Simulation summary

Q: What does r2SCAN+SOC give for CsPo (Fm-3m, No. 225)?
A: The density of states within about 0.2 eV of the Fermi energy is 2.353 states/eV per atom and the avg. Fermi velocity v_F is 1.494 10⁵ m/s.